Calculated properties

crystal; space group; case; method; remark; effective mass of electrons [m₀]
BaSrPb4O6; Amm2; on the lattice of BaSrSn4O6; DFT-PBEsol; -; 0.28
NbSe2Cl2; -; sheet, +2% uniaxial strain in its plane, at right angles to a shortest lattice vector, other dimensions held; DFT (LDA); -; 1.41
CdBe₄S₃Te₂; Imm2, orthorhombic; applied [001]–[100] shear of +1.12%; HLE16; doubtful; 0.50
RuO₄; C2/c, monoclinic; (100) biaxial strain, ε = -1%; r2SCAN+D3(BJ); -; 2.32
C₈H₅ClN₄; P1̄, triclinic; at 1.5 GPa; r2SCAN+D3(BJ); -; 1.49
Lu₃CuSiSe₇; P6₃, hexagonal; lattice fixed to that of La₃CuSiSe₇; N12; -; 0.43
MgZn₄S₃Te₂; R3m, rhombohedral; -; DFT-PBEsol; doubtful: the gap is so narrow that the bands may be inverted; 0.13
Rb₂SrF₂I₂; I4/mmm, tetragonal; -; DFT-r2SCAN; -; 0.37
Ga₅Al₃TeSe₇; P3m1, trigonal; ε_biax = -2.25% in the (0001) plane, all other strains zero; SCAN; doubtful; 0.57
C14H24Sn2; C2/m; on the lattice of C14H24Ge2; HISS; doubtful; 1.79
AlN; R3m, rhombohedral; -; mBJ; doubtful; 0.51
TiMo₂S₈; P3̄m1, trigonal; lattice fixed to that of ZrMo₂S₈; rev-vdW-DF2; doubtful: the gap is so narrow that the bands may be inverted; 3.38